{"compound": "SrZrSi2O7", "space_group": "C2", "method": "r²SCAN", "computed Eg^dir [eV]": 5.36}
{"compound": "KMgAsO4·6H2O", "space_group": "Pmn21", "method": "HSE", "computed Eg^dir [eV]": 6.02, "computed Eg (with SOC) [eV]": 5.97}
{"compound": "CsCrP2S7", "space_group": "C2", "method": "HSE", "computed Eg^dir [eV]": 3.16}
{"compound": "La4Zn3O9", "space_group": "Pnma", "method": "HSE", "computed Eg^dir [eV]": 3.43, "computed Eg (with SOC) [eV]": 3.43}